monoclinic O2Zr, defect pair of fluorine at the oxygen position and titanium at the zirconium position (F_O–Ti_Zr), charge 0, spin 1/2, on the O site with 3 Zr at a mean 2.09 Å, about C1 symmetry, nucleus: O with 1 Ti at 2.03 Å and 2 Zr at 2.05 to 2.11 Å, 2.03 Å from the atom with the most spin / HSE06 / spin-up minus spin-down p occupation in the atom's PAW sphere -0.001 electrons
wurtzite AlN (#186), lithium at the aluminum position (Li_Al), charge -1, spin 1/2, about C3v symmetry, nucleus: N with 3 Al at 1.89 Å and 1 Li at 2.37 Å, with the most spin / HSE06 / spin-up minus spin-down p occupation in the atom's PAW sphere 0.486 electrons
α-Al2O3 (#167), defect pair of carbon at the aluminum position and zinc at the aluminum position (C_Al–Zn_Al), charge -1, spin 1/2, about C1 symmetry, nucleus: O with 1 C at 1.36 Å, 1 Zn at 2.02 Å and 2 Al at 2.06 to 2.15 Å, 1.36 Å from the atom with the most spin / HSE06 / spin-up minus spin-down p occupation in the atom's PAW sphere 0.044 electrons
HfO4Zr (#7), manganese at the hafnium position (Mn_Hf), polar orthorhombic phase, Hf and Zr in alternate (001) planes, charge 0, spin 3/2, about C1 symmetry, nucleus: O with 1 Mn at 2.05 Å, 2 Zr at 2.15 to 2.41 Å and 1 Hf at 2.29 Å, 2.05 Å from the atom with the most spin / HSE06 / spin-up minus spin-down p occupation in the atom's PAW sphere -0.029 electrons
MgO (#225), defect pair of boron at the magnesium position and fluorine at the oxygen position (B_Mg–F_O), charge -1, spin 1/2, about Cs symmetry, nucleus: O with 5 Mg at 1.95 to 2.05 Å, 2.82 Å from the atom with the most spin / HSE06 / spin-up minus spin-down p occupation in the atom's PAW sphere 0.025 electrons
hexagonal BN, defect pair of a nitrogen-on-boron antisite and a boron vacancy defect (N_B–Vac_B), at the measured lattice, charge 0, spin 1/2, about Cs symmetry, nucleus: N with 2 B at 1.38 to 1.40 Å, 2.47 Å from the atom with the most spin / HSE06 / spin-up minus spin-down p occupation in the atom's PAW sphere 0.275 electrons
m-HfO2, defect pair of silicon at the hafnium position and tantalum at the hafnium position (Si_Hf–Ta_Hf), charge 0, spin 1/2, about C1 symmetry, nucleus: O with 1 Ta at 2.04 Å and 2 Hf at 2.10 to 2.14 Å, 2.77 Å from the atom with the most spin / HSE06 / spin-up minus spin-down p occupation in the atom's PAW sphere 0.015 electrons